DFT results

We ran optB88-vdW//rev-vdW-DF2 on AlCl3 adsorbed at 2.5 acac nm⁻² precoverage on the Al-terminated RuAl(100) surface (1.61 nm² cell, acac: acetylacetonate) (remark: the same calculation in rev-vdW-DF2 missed its lab check on clean surfaces; the clean surface's cell may differ in width; it binds differently on the clean surface) and found that its change in adsorption energy from the clean surface (positive if weaker) is -0.33 eV.
We ran hybrid DFT (HSE06) on O interstitial near the amorphous HfO2/amorphous Al2O3 interface (1.9 Å into the amorphous Al2O3 from interface 1, bonded to 1 Al + 2 Hf at charge +2, bonded to 2 Al + 1 Hf at charge -2) (remark: one site in one model; the defect moves or rebonds away from this site; not converged with the cell's size; its depth differs with its charge; this method missed its lab check) and found that its effective correlation energy U (charge -1) is -1.25 eV.
When substitutional Zr on the Hf site paired with substitutional Y on the Hf site in monoclinic hafnium oxide (charge 0, spin 1/2, about C1 symmetry, nucleus: O with 2 Hf at 2.14 to 2.16 Å and 1 Y at 2.37 Å, with the most spin) is calculated with r2SCAN on HSE06 geometries (remark: in a test radical the isotropic part was over 25% off the all-electron value), the isotropic ¹⁷O hyperfine coupling a is -75.9 MHz and the axial ¹⁷O hyperfine coupling b (A∥ = a + 2b) is -96.8 MHz.
We ran DFT (r2SCAN) on an O atom (bonded to 1 In and 2 Ga; 3.22 Å from the defect) at an O vacancy (charge 0; the missing O was bonded to 1 In and 2 Ga; nearest metals Ga at 1.6 Å, In at 1.7 Å, Ga at 2.2 Å, Zn at 2.9 Å and In at 3.1 Å) in amorphous mixed oxide of indium, gallium and zinc in the atomic proportions 2:3:1 (remark: such values missed their lab check; a learned potential made the glass) and found that its quadrupole coupling C_Q of ¹⁷O is 4.97 MHz and its field-gradient asymmetry η is 0.23.
We ran PBEsol at r2SCAN's lattice on an O vacancy paired with substitutional Si on the Y site in bixbyite yttrium oxide (charge +3, C1 symmetry, local vibrational mode: the 3rd highest of 4, mainly a stretch of O-Si) (remark: its lab check passed, but had no case like this) and found that its harmonic wavenumber is 732 cm-1.
When the reaction O-H* + Nb(OEt)5 → O-Nb(OEt)4* + EtOH (first ligand exchange) on hydroxylated α-cristobalite SiO2(101) (single silanols, 4.9 OH/nm²) (1.63 nm² cell) is calculated with r2SCAN+rVV10, the zero-point correction to the activation barrier (from the adsorbed state) is -0.08 eV, the zero-point correction to the transition-state energy (relative to the separated reactants) is -0.08 eV, the zero-point correction to the adsorption energy before reaction is 0.00 eV and the zero-point correction to the reaction energy (from the separated reactants to the separated products) is 0.00 eV.
When V on Al's site in α-Al2O3 (R-3c) (charge +2, no free-carrier scattering, 1e20 defects/cm³) is calculated with PBEsol (partly with r2SCAN force constants) + T-matrix and Boltzmann transport (remark: the same calculation in r2SCAN missed its lab check on dopants that give free carriers), the mean phonon-defect scattering rate from the mass change alone (2 THz) is 0.069 ns⁻¹, the mean phonon-defect scattering rate from the mass change alone (3 THz) is 0.43 ns⁻¹, the mean phonon-defect scattering rate from the mass change alone (4 THz) is 1.8 ns⁻¹, the mean phonon-defect scattering rate from the mass change alone (6 THz) is 29 ns⁻¹, the mean phonon-defect scattering rate from the mass change alone (8 THz) is 57 ns⁻¹ and the mean phonon-defect scattering rate from the mass change alone (12 THz) is 27 ns⁻¹.
We ran r2SCAN-D4//ωB97X-D3(BJ) on the gas-phase dissociative electron attachment e⁻ + MgCp(CF3) → Mg(CF3) + Cp⁻ (remark: not checked against measurements) and found that its thermochemical threshold energy at 0 K is 1.79 eV.
When substitutional Cl on the O site paired with substitutional Al on the Zr site in m-zirconia (charge +1, spin 1/2, on the O site with 3 Zr at a mean 2.09 Å, about C1 symmetry, nucleus: O with 3 Zr at 2.06 to 2.15 Å, 2.73 Å from the atom with the most spin) is calculated with r2SCAN on HSE06 geometries (remark: this charge is never the stable one; in a test radical the isotropic part was over 25% off the all-electron value), the isotropic ¹⁷O hyperfine coupling a is -3.45 MHz and the axial ¹⁷O hyperfine coupling b (A∥ = a + 2b) is -4.52 MHz.
We ran r2SCAN+rVV10 on HNMe2 adsorbed on bare tetragonal SrTiO3(001), SrO-ended (coverage 0.83 per nm², intact) (remark: the real surface's reconstruction is left out) and found that its net Bader charge on the adsorbate is -0.05 e and its vacuum level shift on adsorption is 0.01 eV.
We ran rev-vdW-DF2 on AlCl* dissociation to Al* and Cl* on the Rh(100) surface (remark: this method puts whole depositions too far uphill) and found that its reaction energy (each species adsorbed separately) is 0.07 eV.
We ran DFT (r2SCAN) on substitutional Al on a Mo site at the tetragonal MoSi2(110)/β-Si3N4(0001) coincidence interface (most stable site, one solute atom per 0.53 nm², matched at 3:1 surface cells, rotated by 29.9°, Si3N4 strained by 3.1% and 2.8%) (remark: an idealized interface, with no sites tried inside the Si3N4) and found that its shortest Al-Si distance from the solute is 2.60 Å, its shortest Al-Mo distance from the solute is 2.92 Å, its shortest Al-N distance from the solute is 3.38 Å, its Bader charge of the Al solute is 1.62 e and its Voronoi volume of the Al solute is 16.1 Å³.
We ran ωB97M-V/SMD//B3LYP-D4 on the fifth transition state in the aqueous cleavage of the Si-O bond of SiF3-OSi(OH)3 (a cluster model of SiO2) by acid hydrolysis with H3O⁺ (2 further explicit waters, etchant at 1 mol/L, associative path; at this point: Si-O breaks) and found that its Si-O Wiberg bond order (bond to the leaving group) is 0.16, its intrinsic atomic orbital charge on the central Si is 2.01 e and its intrinsic atomic orbital charge on the leaving O is -0.86 e.
We ran DFT (r2SCAN) on an O atom (bonded to 3 In and 1 Zn; 3.25 Å from the defect) at interstitial H (charge -1; as a hydroxyl; nearest metals Zn at 2.3 Å, Zn at 2.4 Å, Zn at 2.7 Å, In at 2.7 Å and In at 3.0 Å) in amorphous In-Zn oxide (In:Zn = 2:1) (remark: not checked against measurements; a learned potential made the glass; it may ionize in a larger cell; metals trap two of the electrons, and in HSE06 such forms are almost never as stable as charge +1; without the cell's charged background, about 0.2 eV higher per unit of positive charge; with the core hole its sign may differ) and found that its initial-state O 1s binding-energy shift (relative to its element's mean in the defect-free film) is 0.42 eV and its initial-state O 1s binding-energy shift (relative to the same atom without the defect) is -0.03 eV.
When Ni(acac)2 adsorbed on Al/Ni-terminated NiAl(110) precovered with 1.8 CH3CH(CH2)CH3 per nm² (1.64 nm² cell, acac: acetylacetonate) is calculated with rev-vdW-DF2 (remark: this method missed its lab check on clean surfaces), the adsorption energy (negative if bound) is -1.94 eV and the change in adsorption energy from the clean surface (positive if weaker) is -0.17 eV.
We ran DFT (r2SCAN) on an O atom (bonded to 1 In, 1 Ga and 1 Zn; 3.49 Å from the defect) at an O vacancy with one H 3.6 Å away (charge -1; as H on metal; the missing O was bonded to 3 In; the metals nearest to the vacant site are Ga at 1.7 Å, In at 1.7 Å, In at 2.3 Å, In at 3.1 Å and In at 3.1 Å) in amorphous mixed oxide of indium, gallium and zinc in the atomic proportions 3:1:1 (remark: not checked against measurements; a learned potential made the glass; it may ionize in a larger cell; metals trap two of the electrons, and in HSE06 such forms are almost never as stable as charge +1; without the cell's charged background, about 0.2 eV higher per unit of positive charge; with the core hole its sign may differ) and found that its initial-state O 1s binding-energy shift (relative to its element's mean in the defect-free film) is -0.07 eV and its initial-state O 1s binding-energy shift (relative to the same atom without the defect) is -0.06 eV.